Formula; Symmetry; System; measured; Method; Result
ordered Ta0.5Nb0.5P; #7; -; -; MACE-MPA-0 (machine-learned potential); volume 15.5 Å³ per atom
GaS; #140; -; GaS (P63/mmc): formation enthalpy = -209.3 kJ/mol, or -1.085 eV/atom (298 K); MACE-MPA-0 (machine-learned potential); formation energy -0.48 eV per atom
Cu2HgSiS2Te2; C2; Ag substituting for Cu, 1 in 8; -; PET-MAD-S 1.6 (machine-learned potential); substitution energy 0.18 eV
wurtzite-derived ZnSiN2; -; Mn_Si, substituted fraction x = 1/8; -; DFT (PBEsol); "net spin moment of the cell 3 μB; largest spin moment on one atom 2.328 μB"